Simulation summary

At the DFT (r2SCAN) level, an O atom (bonded to 3 Ga at 1.84 to 1.92 Å) in amorphous Ga-Zn oxide (Ga:Zn = 5:1) (defect-free, quenched sample 1) (remark: such values missed their lab check; a learned potential made the glass) shows a quadrupole coupling C_Q of ¹⁷O of 4.84 MHz and a field-gradient asymmetry η of 0.55.
At the HSE06 ΔSCF on r2SCAN geometries level, N on O's site next to a vacancy of O in Si2N2O (space group Cmc21) (charge -1, atom: N with 2 Si at 1.62 Å, part of the defect) (remark: such values missed their lab check) shows a core-level N 1s binding-energy shift (relative to the perfect crystal) of -3.40 eV.
According to r2SCAN + harmonic transition-state theory, a Si dangling bond (backed by two N and one O) near the interface of Si2N2O on Si(001) (3.4 Å into the amorphous Si2N2O from interface 2, total charge 0, reaction: Si• + H2 → Si-H + H) (remark: one path at one site in one model; the released atom ends up bonded, not free; only H's modes are counted; no tunnelling; not checked against measurements) has a kinetic isotope effect on the forward rate, hydrogen over deuterium (at 125 °C) of 4.1 and a kinetic isotope effect on the forward rate, hydrogen over deuterium (at 400 °C) of 2.7.
According to harmonic transition-state theory on r2SCAN+rVV10//rev-vdW-DF2, the reaction CHNH2* → CHNH* + H* on Si-terminated ZrSi2(021) (axes c < a < b) (remark: the same calculation in rev-vdW-DF2 missed its lab check on barriers) has a log10 of the forward rate constant in s⁻¹ (200 °C) of 5.5, a log10 of the forward rate constant in s⁻¹ (300 °C) of 6.8, a log10 of the forward rate constant in s⁻¹ (400 °C) of 7.7 and a log10 of the backward rate constant in s⁻¹ (300 °C, per site at unit coverages) of 2.9.
At the r2SCAN+rVV10 level, the band of the antisymmetric Hf-Cl stretch of Cl bonded to Hf (mixed with the torsion of OH bonded to Si; one mode per cell) at the reacting site after the step O-H* + HfCl4 → O-HfCl3* + HCl on a-SiO₂ surface at a coverage of 4.1 OH/nm² (1.5 nm² surface cell) (remark: one small patch, and a learned potential made the glass; the product may have lower forms) shows a mean length of the stretching bonds of 2.389 Å and a Cartesian force constant between the bond's two atoms (along the bond) of 10.0 eV/Å².
According to optB88-vdW//r2SCAN+rVV10, bis(cyclopentadienyl)dimethylhafnium adsorbed on amorphous TiO₂ with 4.1×10¹⁴ OH/cm² (surface cell area 1.46 nm²) (remark: not checked against measurements; one patch of a glass that a learned potential made) has a molecular adsorption energy (negative if bound) of -1.25 eV.
At the r2SCAN-D4/SMD//B3LYP-D4 level, the aqueous reaction H2O + SiHF2(OH) → SiF2(OH)2 + H2 (undissociated molecules at 1 mol/L in pure water, no explicit solvent) (remark: checked against only a few measurements) shows a Gibbs energy of reaction at 25 °C of -93.8 kJ/mol.
At the DFT (r2SCAN) level, interfacial Mg in the Al(111)/Ti-TiN(111) coincidence interface (Ti-terminated TiN) (1 solute per 0.90 nm², 13:12 surface unit cell match, twist angle 16.1°, TiN strain -1.7% and -1.7%) (remark: not checked against measurements; an idealized interface, with no sites tried inside the TiN) shows a segregation energy from a substitutional site in bulk Al (negative if bound) (most stable site) of -0.14 eV.